Task: estimate the HSE06-D3(BJ) on r2SCAN+rVV10 geometries result for a parallel bilayer of boron phosphide on MoS2 midway between AbA Bc and AbA Ca stacking (site letters run upward, cations lowercase and anions uppercase, layers constrained to equal in-plane lattice constants) (remark: not checked against measurements; sensitive to the layer spacing, which this method didn't relax).
Answer: energy relative to AbA Bc stacking 34.18 meV per unit cell